| crystal | system | method | remark | intrinsic-atomic-orbital (IAO) charge of In (ground state) [e] |
|---|---|---|---|---|
| amorphous InGaZnO4 with an amorphous SiO2 overlayer | In atom (bonded to 5 O at 1.98 to 2.42 Å; 4.8 Å from the defect's centre; 0.6 Å into the amorphous SiO2 from the interface) at an O vacancy with added S (charge +6; 2.8 Å into the amorphous InGaZnO4 from the interface) in a stack | hybrid DFT (HSE06) | one small model of the interface; includes a wider rearrangement of the stack; an unsure alignment; atoms move off their sites; the passivant doesn't stay bonded at the defect | 1.36 |
| amorphous InGa3Zn2O8 with an amorphous HfO2 overlayer | In atom (bonded to 6 O at 2.05 to 2.35 Å; 3.6 Å from the defect's centre; 2.4 Å into the amorphous InGa3Zn2O8 from the interface) at an O vacancy with added 2 H (charge +4; 1.0 Å into the amorphous HfO2 from the interface) in a stack | hybrid DFT (HSE06) | one small model of the interface; includes a wider rearrangement of the stack; the passivant doesn't stay bonded at the defect | 1.20 |